DFT results

compound & system & functional & ¹³C isotropic hyperfine parameter a$_{iso}$ [MHz] & anisotropic ¹³C HFC A$_{aniso}$ (A∥ = A$_{iso}$ + 2A_aniso) [MHz] & atomic spin population (Voronoi partitioning) [electrons] \\
\hline
4H-SiC & V$_{\mathrm{Si}}$-H$_{\mathrm{i}}$ complex, 4H polytype, charge -2, spin 1/2, on the quasi-cubic site of Si, about C1 symmetry, nucleus: C with 3 Si at 1.83 to 1.84 Å, with the most spin & DD-PBE0 on HSE06 geometries & 99.3 & 57.2 & 0.640 \\